tetragonal Ca1 Mn1 Ni1 P2(1 0 0) surface (space group I-4m2, no. 119), 3.8 Å film by DFT-PBEsol -> electronic density of states near the Fermi level (within about 0.2 eV) 0.536 states/eV per atom, spin polarization near the Fermi level -23.20 %, highest spin magnetic moment among all atomic sites 2.811 μB
tetragonal Ge1 S2 (space group I-42d, no. 122), substitutional bromine impurity at the sulfur site, 1 in 32 by DFT (LDA) -> theoretical largest spacing between adjacent energy levels near the Fermi level 1.566 eV, theoretical occupied-unoccupied gap 0.134 eV [experimental value: undoped Ge1 S2 (amorphous): optical gap = 3.07 eV (298 K, Tauc gap)]
rhombohedral Cr1 Fr1 Se2 (space group R-3m, no. 166) by OFR2 -> total magnetic moment per atom 0.75 μB/atom
Ca2ZnNAs (space group P4/mmm), Sb substituting for As, 1 in 6 by BEEF-vdW (remark: doubtful: it includes the strain energy of another functional's geometry) -> substitution energy 0.37 eV
trigonal Cr1 Mo2 N4 V1 (space group P3m1, no. 156) by DFT (LDA) -> electronic density of states near the Fermi level (within about 0.2 eV) 0.426 states/eV per atom
monoclinic C1 Fe2 Si2 Tb2(0 1 0) surface (space group C2/m, no. 12), 7.8 Å film by DFT-PBEsol -> mean nearest-neighbour distance 2.107 Å, geometric slab thickness excluding atomic radii 5.876 Å, minimum atomic pair distance r_min 1.737 Å
monoclinic Al2 Ni3 Pd6 Pt5 (space group C2, no. 5) by DFT-HSE06 -> spin polarization near the Fermi level -29.96 %, highest spin magnetic moment among all atomic sites 1.409 μB
monoclinic O4 Ta1 Tb1(0 1 0) surface (space group C2/c, no. 15), 10.9 Å film by DFT-PBEsol -> ionization energy 5.16 eV